At the r2SCAN+rVV10 level, the band of the antisymmetric N-C stretch of CH3 bonded to N (mixed with the rock of CH3 bonded to N; the higher in wavenumber of 2 such; one mode per cell) at the reacting site after the step O-HfCl3* + Me2NNH2 → O-HfCl2(NHNMe2)* + HCl (earlier: HfCl4 binds at O-H and loses Cl as HCl) on α-cristobalite SiO2(101) surface with 4.9 single silanol groups per nm² (slab model with a cell area of 1.6 nm²) (remark: such values missed their lab check in r2SCAN+rVV10; the product may have lower forms) shows a harmonic wavenumber of 1216 cm-1.